Computed values

We ran DFT-r2SCAN on H diffusing interstitially in fcc Al and found that its migration barrier for 3D percolation is 0.21 eV.
We ran DD-RSH-CAM on substitutional Sb on the Sn site in Cd₂P₄SiSn in I4̄ and found that its trap level Et − Ev (+/0) is 1.63 eV, its trap depth Ec − Et (+/0) is 0.34 eV, its trap level Et − Ev (0/−) is 1.81 eV and its trap depth Ec − Et (0/−) is 0.17 eV.